Calculated properties

| Compound | Symmetry | System | Method | Remark | Result |
|---|---|---|---|---|---|
| monoclinic HfO2 | No. 14 | F–Lu complex (FO–LuHf), on the O site with 3 Hf neighbours at a mean 2.08 Å, net spin 1 μB at charge +1 and 0 μB at charge 0 | DD-r2SCAN | the host also self-traps holes; from an extrapolated curve; such barriers missed their lab check, and real ones can be far lower | height of the crossing point above the initial-state minimum in the configuration coordinate diagram, hole capture at q = 0 0.06 eV; hole capture barrier from Marcus theory (initial charge state 0) 0.07 eV |
| reaction Al(acac)(CH3)* → Al(acac)* + CH3* on Al/Cu-terminated η2-CuAl(001) (axes b < c < a) | - | acac: acetylacetonate | optB88-vdW//rev-vdW-DF2 | this method puts whole depositions too far uphill | energy of reaction with all species adsorbed separately 0.60 eV |
| amorphous In-Ga-Zn oxide (In:Ga:Zn = 3:1:1) | - | Zn atom (bonded to 4 O; 3.77 Å from the defect) at an O vacancy holding two H (charge +2; as one H on metal and a hydroxyl; the missing O was bonded to 1 In and 2 Ga; nearest metals Ga at 1.9 Å, Ga at 2.2 Å, In at 2.8 Å, In at 3.4 Å and In at 3.5 Å) | r²SCAN | not checked against measurements; a learned potential made the glass; without the cell's charged background, about 0.2 eV higher per unit of positive charge; with the core hole its sign may differ | Zn 1s binding energy shift in the initial-state approximation, relative to the Zn mean in the pristine film -0.20 eV; Zn 1s BE shift (initial state only, same atom, defective minus pristine) 0.05 eV |
| bixbyite In2O3 | Ia-3 | Au on In's site, on the In site with 6 O neighbours at a mean 2.18 Å, net spin 0 μB at charge +2 and 1 μB at charge +1 | HSE06 | one charge is never the lowest (negative U); the carrier changes its orbital on the way; from an extrapolated curve; such barriers missed their lab check, and real ones can be far lower | electron capture barrier Eb (classical, CCD, initial charge state q = +2) 0.00 eV |
| interstitial hydrogen near the Si2N2O/Si(001) heterointerface | - | 2.7 Å into the Si from interface 1, bonded to 1 N at charge +1, bonded to 1 Si at charge -1 | HSE06 | one site in one model; a metastable level; this method missed its lab check | 0/-1 trap level above the silicon valence band edge 0.66 eV; E_CBM(Si) − ε(0/-1) 0.47 eV; 0/-1 trap level above the valence band edge of amorphous Si2N2O 2.15 eV; conduction band minimum of amorphous Si2N2O minus the (0/-1) charge transition level 2.86 eV |
| reactant complex for gas-phase abstraction from W(CH3)6 by NH2 to give W(CH2)(CH3)5 and NH3 | - | doublet | r2SCAN-D4//ωB97X-D3(BJ) | not checked against measurements | H − H(separated reactants) at 298 K -79.9 kJ/mol |
| amorphous In-Ga-Zn-O (In:Ga:Zn = 1:3:2) | - | O atom (bonded to 2 In and 1 Ga at 1.87 to 2.20 Å), defect-free, quenched sample 8 | LAK on r2SCAN geometries | such values missed their lab check; a learned potential made the glass | electric quadrupole coupling constant C_Q of the O-17 nucleus 3.74 MHz |
| NiSi growth on Ni/Si-terminated NiSi(111) by thermal ALD with sequential pulses of Ni(iPr2DAD)2 and SiH2I2 | - | doses: 10 Pa for 2 s then 100 Pa for 10 s, with 5 s purges, iPr-dad: 1,4-diisopropyl-1,4-diazabutadiene | a mean-field microkinetic model on optB88-vdW//rev-vdW-DF2 (worse than guessing on published processes) | this model missed its lab check; growth from the precursor alone may be false; the model has no sink for the precursor's carbon, so any that stays limits growth; some by-products' volatility is assumed; no growth of NiSi, with solid Si3N4 favoured; that may be false, as this functional puts deposition too far uphill | net areal density of Ni atoms added per cycle at 300 °C 0.0092 atoms/nm²; net areal density of Si atoms added per cycle at 300 °C 0.035 atoms/nm² |
| near-interface Ga vacancy, Si3N4 on the polar faces of Al0.25Ga0.75N | - | 5.8 Å into the Al0.25Ga0.75N from interface 1, the metal face, (0001), of Al0.25Ga0.75N against Si3N4, at a site bonded to 4 N | r²SCAN | one site in one model; shallow levels aren't counted; the defect moves or rebonds away from this site | lowest-energy charge state with the Fermi level at the Al0.25Ga0.75N valence band edge 3 e; stable charge q at the Al0.25Ga0.75N conduction-band edge Fermi level position -3 e |
| reaction in which H2O2 in water oxidizes the gallium–arsenic bond of the GaAs model cluster Ga(OH)2(H2O)-AsH2 | - | 1 further explicit water, etchant at 1 mol/L, a third alternative to the lowest path found, one-step oxidation | LC-ωPBE-D3(BJ)/SMD//B3LYP-D4 | this method missed its lab check; a closed shell was kept, though an open one is lower; the metal has fewer neighbors than in many solids, so may react far more easily than its film; the metal may hold too few waters; ωB97M-V's barriers on metals are below measured ones | Gibbs energy of activation at 25 °C taken as the largest increase from the reactants or any preceding minimum 168.8 kJ/mol |
| silicon (100) surface in the 2×1 reconstruction with one chlorine atom at each end of every dimer | - | etch step (*Si)2(*SiCl)Si• + Cl2(g) → (*Si)2(*SiCl)SiCl + Cl(g) (the dangling bond taking Cl from Cl2), 1.18 nm² cell | r2SCAN+rVV10 | without the halogen atom's spin-orbit coupling | zero-point correction to the barrier measured from the separated reactants 0.00 eV; zero-point contribution to the adsorption energy of the reactant 0.01 eV; zero-point vibrational energy (ZPVE) correction to the reaction energy, with reactants and products at infinite separation 0.01 eV |
| perovskite-type CaTiO3 in which strontium replaces 1 of the calcium atoms and zirconium replaces 1 of the titanium atoms in 8 formula units | - | one quasi-random cell, stress-free, space group P1 | r2SCAN+rVV10 | not checked against measurements | mean bond distance around Ca 2.476 Å; shortest bond distance involving calcium 2.302 Å; ECoN(Ca) 7.6; largest Ca displacement magnitude u_max from ideal positions 0.30 Å; mean bond distance around Sr 2.602 Å; shortest bond distance involving strontium 2.412 Å |
| W((CH3)3CN)2(N(CH3)2)2/purge/O2/purge sequence for thermal ALD of W on W(110) | - | doses: 10 Pa for 2 s then 100 Pa for 10 s, with 5 s purges | a mean-field microkinetic model on optB88-vdW//rev-vdW-DF2 (worse than guessing on published processes) | this model missed its lab check; the growth of metal is probably false, as such processes give oxides; the model has no sink for the precursor's carbon, so any that stays limits growth; saturation is unsure, as dense layers rebuild the surface; no growth of W, with solid W17O47 favoured; that may be false, as this functional puts deposition too far uphill | net areal density of W atoms added per cycle at 100 °C 0.00 atoms/nm²; net areal density of W atoms added per cycle at 200 °C 0.00 atoms/nm²; net areal density of W atoms added per cycle at 300 °C 0.00 atoms/nm²; net areal density of W atoms added per cycle at 400 °C 0.00 atoms/nm² |
| ZnInGaO4 | R3m | N on O's site, ordered model, (3 Ga + 1 Zn)-coordinated O site, neutral, 1 unpaired electron | HSE06 (partly with r2SCAN force constants) + T-matrix | not checked against measurements; leaves out scattering by the defect's spin or reorientation; the real, disordered material conducts heat much less well | first (lowest) phonon-scattering resonance frequency, from phase shifts, whether sharp or broad 3.1 THz |
| B on Ni's site in amorphous Ni50Zr50 | - | mean over sites | r²SCAN | not checked against measurements; a learned potential made the glass; only 2 sites gave a value; sites were chosen for an easy hop of the host's atom | attractive interaction energy with a neighbouring Ni vacancy (negative if repulsive) 0.13 eV; ΔE‡ for the hop into a neighboring Ni vacancy 1.04 eV |
| β-Si3N4(0001) with 6.0 NH2 and 6.0 NH per nm² | - | band of the rock of NH2 bonded to Si (the 2nd highest in wavenumber of 3 such; one mode per cell) at the reacting site after the step N-HfCl(NH2)2* + NH3 → N-Hf(NH2)3* + HCl (earlier: HfCl4 binds at N-H and loses Cl as HCl, then NH3 replaces the grafted group's Cl with NH2, releasing HCl (twice)), 1.5 nm² cell | rev-vdW-DF2 | such values missed their lab check in r2SCAN+rVV10; the product may have lower forms | harmonic frequency ω 923 cm⁻¹ |
| reaction Rh(cod)(Cp)* + O* → Rh(cyclo[CCH2CH2CHCHCH2CH2CH])(Cp)* + OH* on Rh(211) precovered with 7.9 O per nm² | - | 1.78 nm² cell, cod: 1,5-cyclooctadiene | harmonic transition-state theory on rev-vdW-DF2 | this method missed its lab check on clean surfaces' barriers; the surface itself rearranges; the layer rearranges into a higher form than its reference, and a lower one may exist; an adsorbate's ring lies on the surface, and has nearly left its metal; the barrier may be too high, as the path starts above the reactants' lowest state; may be too fast, as any rise to the separated fragments isn't counted | log10 of the forward rate coefficient in s⁻¹ per surface site at 200 °C, for unit coverages of the reactants -1.2; log10 of the forward rate coefficient in s⁻¹ per surface site at 300 °C, for unit coverages of the reactants 1.5; log10 of the forward rate coefficient in s⁻¹ per surface site at 400 °C, for unit coverages of the reactants 3.3 |
| GaN | - | In–vacancy complex (InGa–VGa), charge 0, spin 3/2, about Cs symmetry, nucleus: Ga with 4 N at 1.92 to 1.95 Å, 5.2 Å from the atom with the most spin, mean of 2 alike | DD-PBE0 on HSE06 geometries | the isotropic part lacks core polarization | gallium-69 contact hyperfine constant -31.1 MHz; ⁶⁹Ga anisotropic hyperfine parameter b (A∥ = a + 2b) 0.24 MHz |
| attack of H3PO4(aq) that breaks the Si–N bond of SiF3-N(SiH3)2 (a cluster representing silicon nitride) | - | 2 further explicit waters, etchant at 1 mol/L, associative path | ωB97M-V/SMD//B3LYP-D4 | this method missed its lab check | product complex (PC) electronic energy relative to infinitely separated reactants -84.6 kJ/mol |
| Ti5Si3 | No. 193 | interstitial Cl (Cl_i) diffusion, in the fastest direction, along [001], under 1 bar of Cl2, as if the solution stayed dilute and no compound formed | RPBE + harmonic transition-state theory on rescaled r2SCAN geometries and vibrations | not checked against measurements; one saddle of the network is mostly a move of host atoms, with an assumed prefactor; beyond the dilute limit, so only a formal value | base-10 logarithm of the permeability in atoms per meter per second at 100 °C -5.1; base-10 logarithm of the permeability in atoms per meter per second at 400 °C 4.6; base-10 logarithm of the permeability in atoms per meter per second at 800 °C 9.2 |
| α-Al2O3 (0001), clean surface | - | etch step CF4(g) → CF2 (on 1 O) + 2 F (each on 1 Al), with the surface's O-Al formed, and O-Al parted (CF4 breaking its C-F bond), 1.37 nm² cell | transition-state theory on RPBE//r2SCAN+rVV10 | not checked against measurements | log10 r (r in s⁻¹ per free site) from the gas phase at 1 Torr, 25 °C -30.3; log10 r (r in s⁻¹ per free site) from the gas phase at 1 Torr, 250 °C -16.4; log10 r (r in s⁻¹ per free site) from the gas phase at 1 Torr, 600 °C -8.8 |
| amorphous gallium zinc oxide with an atomic Ga:Zn ratio of 1:1 | - | Zn atom (bonded to 5 O; 3.83 Å from the defect) at an O vacancy holding one H (charge +1; as H on metal; the missing O was bonded to 2 Ga and 1 Zn; nearest metals Ga at 1.8 Å, Zn at 2.1 Å, Ga at 2.8 Å, Zn at 2.9 Å and Ga at 3.2 Å) | HSE06 on r2SCAN geometries | such values missed their lab check; a learned potential made the glass; the sign means little, as η is near 1 | ⁶⁷Zn C_Q -19.8 MHz |
| SiO2 on (11-20) 4H-SiC | - | O atom (bonded to 3 Si at 1.75 to 1.85 Å; 4.2 Å from the defect's centre; 0.6 Å into the amorphous SiO2 from the interface) at an O vacancy (charge +2; 1.7 Å into the amorphous SiO2 from the interface) in a stack | r2SCAN ΔSCF on HSE06 geometries | atoms' shifts narrowly missed their lab check; one small model of the interface; a bond of the stack has broken | ΔBE(O 1s) vs. the interior mean of defect-free amorphous SiO2 1.77 eV |
| Ge | - | In–vacancy complex (InGe–VGe), net spin 1 μB at charge 0 and 0 μB at charge -1 | HSE06 | it has rearranged away from the named sites; a lower electronic state was found; the spin is unsure; depends on the cell's size; from an extrapolated curve; such barriers missed their lab check, and real ones can be far lower | height of the crossing point above the initial-state minimum in the configuration coordinate diagram, hole capture at q = -1 0.20 eV |
| cleavage of the Si-H bond of SiH(GeH3)2-H (a cluster model of SiGe) by OH⁻ with N(CH3)4⁺ in aqueous solution | - | 3 further explicit waters, etchant at 1 mol/L, its parts already together, associative path | PBE0-D3(BJ)/SMD//B3LYP-D4 | this method missed its lab check; rough, as its top isn't a saddle | Gibbs energy of activation at 25 °C taken as the largest increase from the reactants or any preceding minimum 67.1 kJ/mol; log10 of the pseudo-first-order Eyring rate constant per bond in s⁻¹ at 25 °C and 1 mol/L preassociated etchant 1.0 |
| amorphous In-Ga-Zn-O (In:Ga:Zn = 2:1:1) | - | O atom (bonded to 2 Ga and 1 Zn; 2.79 Å from the defect) at interstitial H (charge -1; as a hydroxyl; nearest metals Zn at 2.4 Å, Zn at 2.4 Å, Ga at 2.8 Å, In at 2.9 Å and Ga at 3.0 Å) | LAK on r2SCAN geometries | such values missed their lab check; a learned potential made the glass; it may ionize in a larger cell; metals trap two of the electrons, and in HSE06 such forms are almost never as stable as charge +1 | electric quadrupole coupling constant C_Q of the O-17 nucleus 4.45 MHz |
| exit-channel complex of the gas-phase protolysis Hf(N(CH3)2)4 + HI ⟶ Hf(N(CH3)2)3I + HN(CH3)2 | - | singlet | ωB97M-V//ωB97X-D3(BJ) | not checked against measurements | H − H(separated reactants) at 298 K -177.3 kJ/mol |
| the reactant complex of the gas-phase reaction Mo(N(CH3)2)4 + Si(OH)(NH2)3 → Mo(OSi(NH2)3)(N(CH3)2)3 + HN(CH3)2 | - | singlet; second reactant: a molecular model of a silanol on nitride; surface modeled: silicon nitride | ωB97X-D3(BJ) | spin-contaminated | Mo–N separation for the bond that undergoes scission in the reaction 1.96 Å; Mayer bond order of the Mo–N bond broken in the reaction 0.79; H–O separation for the bond that undergoes scission in the reaction 0.99 Å; Mayer bond order of the H–O bond broken in the reaction 0.86; distance between the Mo and O atoms that become bonded in the reaction 3.77 Å; Mo–O Mayer BO (bond made in the reaction) 0.02 |
| interstitial Sb in amorphous Cu50Zr50 | - | relaxed from the largest voids, mean over sites | r²SCAN | this method missed its lab check; a learned potential made the glass; other atoms move most in some hops; single hops understate the barrier to diffusion | minimum single-hop barrier 0.98 eV |
| amorphous In-Ga-Zn-O (In:Ga:Zn = 3:2:1) | - | O atom (bonded to 1 In and 2 Ga; 2.98 Å from the defect) at interstitial H (charge -1; as a hydroxyl; nearest metals Ga at 2.6 Å, In at 2.7 Å, In at 2.8 Å, In at 3.0 Å and In at 3.4 Å) | r²SCAN | not checked against measurements; a learned potential made the glass; it may ionize in a larger cell; metals trap two of the electrons, and in HSE06 such forms are almost never as stable as charge +1; without the cell's charged background, about 0.2 eV higher per unit of positive charge; with the core hole its sign may differ | O 1s binding energy shift in the initial-state approximation, relative to the O mean in the pristine film -0.18 eV; O 1s BE shift (initial state only, same atom, defective minus pristine) 0.01 eV |
| reaction HF + Si(OH)2(CH2OH)(OSiH3) → SiF(OH)2(CH2OH) + SiH3(OH) in aqueous solution | - | undissociated molecules at 1 mol/L in pure water, no explicit solvent | LC-ωPBE-D3(BJ)/SMD//B3LYP-D4 | checked against only a few measurements; the continuum hydrates HF too weakly | ΔG of reaction (25 °C) -28.5 kJ/mol |
| the reaction BH3* → BH2* + H* on Ru(0001) precovered with 11.8 O per nm² | - | 1.02 nm² cell | harmonic transition-state theory on r2SCAN+rVV10//rev-vdW-DF2 | the same calculation in rev-vdW-DF2 missed its lab check on clean surfaces' barriers; any barrier to entering the layer is left out | log10 of the unblocked reaction probability per gas-surface encounter at 300 °C (no blocking by the layer) 0.0 |